Computed values

ScIr6Ga5 (Immm); r²SCAN; average QTAIM atomic volume of Sc: 8.7 Å^3; average QTAIM atomic volume of Ir: 18.6 Å^3; average QTAIM atomic volume of Ga: 10.1 Å^3
C$_6$H$_4$FeN$_3$O$_4$S (P$\bar{1}$); r2SCAN+rVV10; average QTAIM atomic volume of Fe: 11.1 Å^3; average QTAIM atomic volume of C: 10.6 Å^3; average QTAIM atomic volume of O: 16.4 Å^3; average QTAIM atomic volume of N: 10.5 Å^3; average QTAIM atomic volume of H: 6.1 Å^3; average QTAIM atomic volume of S: 24.7 Å^3